{"formula": "fergusonite LuTaO4", "sg": "C2/c", "case": "Ta-site Te, 1 in every 4 substituted", "xc": "N12", "net spin moment of the cell [μB]": 1, "largest spin moment on one atom [μB]": 0.175}
{"formula": "Y2FeC2", "sg": "C2/m", "case": "(001) surface, 22.5 Å film", "xc": "PBEsol", "work function [eV]": 2.45}
{"formula": "tetragonal ordered Mg0.5Zn0.25Cd0.25Te", "sg": "I-4", "xc": "PBEsol", "hole mass (harmonic mean over directions) [m_e]": 0.288, "energy of mixing from MgZnTe2 and MgCdTe2 in the I-42d structure [meV/atom]": 1.548}
{"formula": "CaF2-type NiSi2", "case": "Si-site Ru, 1 in every 16 substituted", "xc": "PBEsol", "substitution energy [eV]": 0.79}
{"formula": "monoclinic Co2Ni2Ru3", "sg": "Cm", "xc": "SevenNet-0 (machine-learned potential)", "volume [Å³/atom]": 12.2}
{"formula": "hexagonal BaIr", "sg": "P6_3/mmc", "case": "Ir-site Pt (site 1 of 2), 1 in every 16 substituted", "xc": "optB88-vdW", "density of states within about 0.4 eV of the Fermi level [states/eV per atom]": 1.036}
{"formula": "B3 AlSb", "case": "Al-site Au, 1 in every 27 substituted", "xc": "RS-DDH", "calculated widest gap near the Fermi level [eV]": 0.915, "net spin moment of the cell [μB]": 2, "largest spin moment on one atom [μB]": 0.207, "expt.": "undoped AlSb (zincblende, F-43m): band gap 1.6 eV (0 K)"}
{"formula": "Al4Zr2C5", "sg": "C2/m", "case": "Co substituting for Al (site 2 of 2), 1 in 12", "xc": "PBEsol", "remark": "doubtful: it relaxed to a cell whose proportions differ from the given one's by over 8%", "substitution energy [eV]": 1.94}
{"formula": "ZrSe2", "sg": "R-3m", "xc": "r2SCAN+D3(BJ)-ATM", "volume [Å³/atom]": 26.5}
{"formula": "hexagonal Zr2Co12P7", "sg": "P-6", "case": "Zr-site Nb (18-fold site), 1 in every 4 substituted", "xc": "r2SCAN", "substitution energy [eV]": 1.42}
{"formula": "cubic CaLaCuGa", "sg": "F-43m", "xc": "LDA", "density of states within about 0.2 eV of the Fermi level [states/eV per atom]": 0.703, "mean Fermi velocity [10⁵ m/s]": 4.311}
{"formula": "B20 PtAl", "xc": "r2SCAN+D3(BJ)-ATM", "density of states within about 0.4 eV of the Fermi level [states/eV per atom]": 0.224}
{"formula": "(001)-oriented orthorhombic YbNiGa surface", "sg": "Pnma", "case": "film 7.3 angstroms in thickness", "xc": "HSE06", "calculated band gap [eV]": 0.00}
{"formula": "monoclinic LiSc2RuO6", "sg": "P2_1/c", "case": "neutral vacancy on the Ru sublattice, relative to the pure elements, supercell of 40 atoms", "xc": "r2SCAN+D3(BJ)", "remark": "not the ground state", "formation energy [eV]": 8.75}
{"formula": "tetragonal Pb4GeTe5", "sg": "I4", "xc": "r2SCAN+rVV10", "volume [Å³/atom]": 32.9}
{"formula": "(100)-oriented tetragonal Hf2PtSi2 surface", "sg": "P4/mbm", "case": "film 9.5 angstroms in thickness", "xc": "HSE03+SOC", "remark": "doubtful: this k-mesh is coarse for a metal", "work function [eV]": 3.57}